Formula & Symmetry & System & Method & Result \\
\hline
Ni₃SnN & #221 & +3% biaxial strain in the (111) plane & HISS & density of states within about 0.2 eV of the Fermi level 0.335 states/eV per atom; energy relative to the unstrained cell 9.121 meV/atom; mean in-plane stress, positive in tension 4.664 GPa \\
Mg₆Ag₂Pd & #164 & - & r²SCAN & density of states within about 0.2 eV of the Fermi level 0.289 states/eV per atom \\
W2SiGe3 & Amm2 & - & HISS+SOC & density of states within about 0.2 eV of the Fermi level 0.072 states/eV per atom \\
Sn3Si7 & R3m & - & LDA & density of states within about 0.2 eV of the Fermi level 0.075 states/eV per atom \\